First-principles data

a single Cu adatom at a B step (with a triangular microfacet), with In in every second site of its edge, of Cu(111) / DFT (PBEsol) (remark: the same calculation in r2SCAN+rVV10 missed its lab check on barriers; the adatom is metastable, as it's lower once it enters or rearranges the surface; the added element's arrangement is assumed) / diffusion barrier for hops on the terrace above the step: 0.053 eV / step-edge diffusion barrier (hopping along the step's foot): 0.386 eV / energy barrier for an adatom at the upper step edge to hop down to the lower terrace: 0.572 eV / Ehrlich–Schwoebel barrier for hopping (step-descent saddle energy minus terrace saddle energy): 0.458 eV / energy barrier for an adatom at the upper step edge to descend by exchange with a step-edge atom: 0.065 eV / ES barrier for descent by exchange, E<sub>saddle</sub>(step) − E<sub>saddle</sub>(terrace): -0.049 eV
single Mo adatom at an A step (with a square microfacet) of Ir(111) / RPBE (remark: the same calculation in r2SCAN+rVV10 missed its lab check on barriers) / diffusion barrier for hops on the terrace above the step: 0.567 eV / step-edge diffusion barrier (hopping along the step's foot): 1.179 eV / energy barrier for an adatom at the upper step edge to hop down to the lower terrace: 0.898 eV / Ehrlich–Schwoebel barrier for hopping (step-descent saddle energy minus terrace saddle energy): 0.207 eV / energy barrier for an adatom at the upper step edge to descend by exchange with a step-edge atom: 0.576 eV / ES barrier for descent by exchange, E<sub>saddle</sub>(step) − E<sub>saddle</sub>(terrace): -0.115 eV